Simulation summary

compound; symmetry; method; remark; result; measured
trigonal LaAl(PO4)2; P-3, trigonal; r2SCAN; -; "rate of change of the band gap with pressure 55.6 meV/GPa; calculated hydrostatic deformation potential of the gap (dE_g/dlnV) -3.96 eV; calculated volume deformation potential of the minimum direct band gap -4.35 eV; bulk modulus 71.1 GPa"; -
orthorhombic BaTi4N6; Cmcm, orthorhombic; r2SCAN; -; "rate of change of the band gap with pressure -13.9 meV/GPa; calculated hydrostatic deformation potential of the gap (dE_g/dlnV) 2.83 eV; calculated volume deformation potential of the minimum direct band gap 2.04 eV; bulk modulus 203 GPa"; -
triclinic C16H22La2O14P4; P-1, triclinic; r2SCAN+rVV10; -; "rate of change of the band gap with pressure -58.6 meV/GPa; calculated hydrostatic deformation potential of the gap (dE_g/dlnV) 1.89 eV; calculated volume deformation potential of the minimum direct band gap 2.04 eV; bulk modulus 32.2 GPa"; -
triclinic Sc11Nb3O24; P1, triclinic; r2SCAN; -; "rate of change of the band gap with pressure 2.6 meV/GPa; calculated hydrostatic deformation potential of the gap (dE_g/dlnV) -0.46 eV; bulk modulus 181 GPa"; -
orthorhombic Ba4MgSi2N6; Fddd, orthorhombic; r2SCAN; -; "rate of change of the band gap with pressure 9.0 meV/GPa; calculated hydrostatic deformation potential of the gap (dE_g/dlnV) -0.72 eV; calculated volume deformation potential of the minimum direct band gap -0.47 eV; bulk modulus 79.8 GPa"; -
rhombohedral Mg2IrH7; R-3m, rhombohedral; r2SCAN; -; "rate of change of the band gap with pressure -17.7 meV/GPa; calculated hydrostatic deformation potential of the gap (dE_g/dlnV) 0.78 eV; calculated volume deformation potential of the minimum direct band gap 0.61 eV; bulk modulus 44.2 GPa"; -
monoclinic MnIn2Se2S2; C2, monoclinic; r2SCAN+rVV10; -; "rate of change of the band gap with pressure 10.2 meV/GPa; calculated hydrostatic deformation potential of the gap (dE_g/dlnV) -0.35 eV; calculated volume deformation potential of the minimum direct band gap -0.35 eV; logarithmic volume derivative of the magnetic moment 0.04; bulk modulus 34.8 GPa"; -
K2SnAs2S6; P-3; r2SCAN+rVV10; -; "rate of change of the band gap with pressure 99.2 meV/GPa; calculated hydrostatic deformation potential of the gap (dE_g/dlnV) -3.17 eV; calculated volume deformation potential of the minimum direct band gap -3.40 eV; bulk modulus 31.9 GPa"; -
trigonal CaTiTeO6; P312, trigonal; r2SCAN; -; "rate of change of the band gap with pressure 15.6 meV/GPa; calculated hydrostatic deformation potential of the gap (dE_g/dlnV) -1.55 eV; bulk modulus 99.5 GPa"; -
orthorhombic Sr3ScP3; Pnma, orthorhombic; r2SCAN+rVV10; -; "rate of change of the band gap with pressure -13.0 meV/GPa; calculated hydrostatic deformation potential of the gap (dE_g/dlnV) 0.60 eV; calculated volume deformation potential of the minimum direct band gap 1.27 eV; bulk modulus 45.9 GPa"; -
tetragonal Rb2CdSnTe4; I-42m, tetragonal; r2SCAN+rVV10; -; "rate of change of the band gap with pressure -76.1 meV/GPa; calculated hydrostatic deformation potential of the gap (dE_g/dlnV) 1.51 eV; calculated volume deformation potential of the minimum direct band gap 0.82 eV; bulk modulus 19.9 GPa"; -
Na2SnTeO6; P-31c; r2SCAN; -; "rate of change of the band gap with pressure 58.3 meV/GPa; calculated hydrostatic deformation potential of the gap (dE_g/dlnV) -3.54 eV; calculated volume deformation potential of the minimum direct band gap -3.49 eV; bulk modulus 60.8 GPa"; -
rhombohedral Sr3CaMnO6; R-3c, rhombohedral; r2SCAN+U; -; "rate of change of the band gap with pressure 32.0 meV/GPa; calculated hydrostatic deformation potential of the gap (dE_g/dlnV) -3.62 eV; calculated volume deformation potential of the minimum direct band gap -2.89 eV; logarithmic volume derivative of the magnetic moment 0.35; bulk modulus 113 GPa"; -
monoclinic CdS2O3·2H2O; P21/c, monoclinic; r2SCAN+rVV10; -; "rate of change of the band gap with pressure 108 meV/GPa; calculated hydrostatic deformation potential of the gap (dE_g/dlnV) -3.62 eV; calculated volume deformation potential of the minimum direct band gap -3.36 eV; bulk modulus 33.6 GPa"; -
C11H17NO2; P21; r2SCAN+rVV10; -; "rate of change of the band gap with pressure -94.5 meV/GPa; calculated hydrostatic deformation potential of the gap (dE_g/dlnV) 1.43 eV; calculated volume deformation potential of the minimum direct band gap 1.51 eV; bulk modulus 15.1 GPa"; -
MnTeO4; P2/c; r2SCAN+U; -; "rate of change of the band gap with pressure -13.8 meV/GPa; calculated hydrostatic deformation potential of the gap (dE_g/dlnV) 1.87 eV; calculated volume deformation potential of the minimum direct band gap 1.33 eV; logarithmic volume derivative of the magnetic moment 0.10; bulk modulus 136 GPa"; -
monoclinic CaMgCrO4F; C2/c, monoclinic; r2SCAN+U; -; "rate of change of the band gap with pressure 3.0 meV/GPa; calculated hydrostatic deformation potential of the gap (dE_g/dlnV) -0.27 eV; calculated volume deformation potential of the minimum direct band gap -0.37 eV; logarithmic volume derivative of the magnetic moment 0.18; bulk modulus 89.7 GPa"; -
triclinic CuScW2O8; P-1, triclinic; r2SCAN; -; "rate of change of the band gap with pressure -31.6 meV/GPa; calculated hydrostatic deformation potential of the gap (dE_g/dlnV) 3.25 eV; calculated volume deformation potential of the minimum direct band gap 2.44 eV; bulk modulus 103 GPa"; -
triclinic C2H8NNaO6P2; P-1, triclinic; r2SCAN+rVV10; -; "rate of change of the band gap with pressure 118 meV/GPa; calculated hydrostatic deformation potential of the gap (dE_g/dlnV) -3.07 eV; calculated volume deformation potential of the minimum direct band gap -2.65 eV; bulk modulus 26.0 GPa"; -
rhombohedral Ba3W2O9; R-3m, rhombohedral; r2SCAN; -; "rate of change of the band gap with pressure 15.0 meV/GPa; calculated hydrostatic deformation potential of the gap (dE_g/dlnV) -1.62 eV; calculated volume deformation potential of the minimum direct band gap -1.79 eV; bulk modulus 108 GPa"; -
triclinic PdVF6; P-1, triclinic; r2SCAN+U; -; "rate of change of the band gap with pressure -9.9 meV/GPa; calculated hydrostatic deformation potential of the gap (dE_g/dlnV) 0.28 eV; calculated volume deformation potential of the minimum direct band gap -0.03 eV; logarithmic volume derivative of the magnetic moment 0.00; bulk modulus 27.8 GPa"; -
LiHoSe2; R-3m; r2SCAN; 4f levels left out; "rate of change of the band gap with pressure -91.3 meV/GPa; calculated hydrostatic deformation potential of the gap (dE_g/dlnV) 4.04 eV; calculated volume deformation potential of the minimum direct band gap 2.17 eV; bulk modulus 44.3 GPa"; -
K7BaLu2B15O30; R32; r2SCAN; -; "rate of change of the band gap with pressure 7.8 meV/GPa; calculated hydrostatic deformation potential of the gap (dE_g/dlnV) -0.46 eV; calculated volume deformation potential of the minimum direct band gap -0.42 eV; bulk modulus 58.9 GPa"; -
monoclinic Dy2CuB8O16; P21/c, monoclinic; r2SCAN; 4f levels left out; "rate of change of the band gap with pressure -7.6 meV/GPa; calculated hydrostatic deformation potential of the gap (dE_g/dlnV) 0.88 eV; calculated volume deformation potential of the minimum direct band gap 0.84 eV; bulk modulus 115 GPa"; -
antarcticite (CaCl2·6H2O); -; r2SCAN+rVV10; -; "rate of change of the band gap with pressure 107 meV/GPa; calculated hydrostatic deformation potential of the gap (dE_g/dlnV) -2.93 eV; calculated volume deformation potential of the minimum direct band gap -2.93 eV; bulk modulus 27.3 GPa"; -
orthorhombic MgGaF5; P212121, orthorhombic; r2SCAN; -; "rate of change of the band gap with pressure 59.7 meV/GPa; calculated hydrostatic deformation potential of the gap (dE_g/dlnV) -4.40 eV; calculated volume deformation potential of the minimum direct band gap -4.47 eV; bulk modulus 73.8 GPa"; -
B1 CsBr; -; r2SCAN+rVV10; -; "rate of change of the band gap with pressure 192 meV/GPa; calculated hydrostatic deformation potential of the gap (dE_g/dlnV) -2.66 eV; calculated volume deformation potential of the minimum direct band gap -2.66 eV; bulk modulus 13.9 GPa"; "CsBr (CsCl structure, Pm-3m): pressure slope of the gap = 150 meV/GPa (from exciton energy shift); CsBr (Pm-3m): bulk modulus = 15.9 GPa (single crystal, 293 K, from single-crystal elastic constants)"
monoclinic Sn2SeS3; Cm, monoclinic; r2SCAN+rVV10; -; "rate of change of the band gap with pressure -6.7 meV/GPa; calculated hydrostatic deformation potential of the gap (dE_g/dlnV) 0.16 eV; calculated volume deformation potential of the minimum direct band gap -0.68 eV; bulk modulus 24.7 GPa"; -
KLi2(OH)3; P21/m; r2SCAN+rVV10; -; "rate of change of the band gap with pressure 154 meV/GPa; calculated hydrostatic deformation potential of the gap (dE_g/dlnV) -6.00 eV; calculated volume deformation potential of the minimum direct band gap -6.00 eV; bulk modulus 38.9 GPa"; -
Ba2SmSbO6; Fm-3m; r2SCAN; 4f levels left out; "rate of change of the band gap with pressure 81.4 meV/GPa; calculated hydrostatic deformation potential of the gap (dE_g/dlnV) -11.5 eV; calculated volume deformation potential of the minimum direct band gap -11.5 eV; bulk modulus 141 GPa"; -
rhombohedral Ba6Lu2W3O18; R-3m, rhombohedral; r2SCAN; -; "rate of change of the band gap with pressure -8.9 meV/GPa; calculated hydrostatic deformation potential of the gap (dE_g/dlnV) 1.09 eV; calculated volume deformation potential of the minimum direct band gap 1.15 eV; bulk modulus 122 GPa"; -
rhombohedral Bi2MnPdO6; R3, rhombohedral; r2SCAN+U; -; "rate of change of the band gap with pressure -18.1 meV/GPa; calculated hydrostatic deformation potential of the gap (dE_g/dlnV) 1.89 eV; calculated volume deformation potential of the minimum direct band gap 1.67 eV; logarithmic volume derivative of the magnetic moment 0.31; bulk modulus 104 GPa"; -